Computed values

Li2MgSiS4 (Pc)
functional: r2SCAN+rVV10
cell volume per atom: 20.1 A^3/atom

Si3BC3N (R3m, rhombohedral)
functional: PBEsol
E_form: -0.36 eV/atom

GeTe2 (I41/acd, tetragonal), temperature: 300
functional: Boltzmann equation in PET-MAD, on a structure that the potential relaxed and DFT didn't
ratio of coherences' conductivity κ_C to total lattice thermal conductivity at 300 K (Boltzmann equation, machine-learned force field): 35.24 %
4ph share of the total scattering rate of heat-carrying phonons at 300 K (phonon BTE with an ML potential): 12.4 %
phonon mean-free-path at a normalised accumulated thermal conductivity of 0.5 at 300 K (Peierls–Boltzmann equation, ML interatomic potential): 7.3 nm
κ_lat (a axis, 300 K, MLIP-BTE): 0.28 W m⁻¹ K⁻¹
lattice thermal conductivity along the b axis at 300 K from the Boltzmann transport equation with a machine-learning potential: 0.28 W m⁻¹ K⁻¹
lattice thermal conductivity along [001] at 300 K obtained by solving the BTE with MLIP force constants: 0.37 W m⁻¹ K⁻¹

LiAlSi5 (Cmc21, orthorhombic), (110)-oriented surface
functional: r2SCAN
VBM depth below vacuum: 3.91 eV